DFT results

1. initially adsorbate-free Cu(111) slab with Br added at an areal density of 1.5 nm⁻², recoil ejection of CuBr from the surface, kick along the outward normal to the group CuBr as a whole with ligands that it shared with its neighbours, which has 9 Cu-Cu and 2 Br-Cu bonds to the surface and whose Cu lies 2.02 Å below the highest atom, 0.66 nm² cell at 0 K: DFT-r2SCAN mean length of its Cu-Cu bonds to the surface (before the kick) 2.54 Å, mean length of its Br-Cu bonds to the surface (before the kick) 2.50 Å, Cu-Br bond length within the group (before the kick) 2.52 Å, net Bader charge on the group before the kick -0.34 e, Bader partial charge on the recoil copper atom before it is kicked 0.10 e, average QTAIM charge of the Cu atoms directly bonded to it before the impulse 0.02 e